[DFT (PBEsol)] rutile VO2 (space group #136): density of states N(E) averaged over approximately EF ± 0.2 eV = 0.503 states/eV per atom, near-EF spin polarization = 83.02 %, largest local spin magnetic moment μ_spin = 1.015 μB
[MS2] B2 TaRu (space group Pm-3m): density of states N(E) averaged over approximately EF ± 0.2 eV = 1.437 states/eV per atom, Fermi-surface average of vF = 3.182 10⁵ m/s
[DFT-LDA] CrFeCl4 (chromium iron chloride) (space group #8), biaxial ε∥ = +2.4%, (001) plane: net magnetic moment μ = 1.31 Bohr magnetons per atom
[DFT (PBEsol)] VPtTe4 (vanadium platinum telluride) (space group #10), biaxial ε∥ = -2.4%, (001) plane: average volume per atom = 24.3 A^3/atom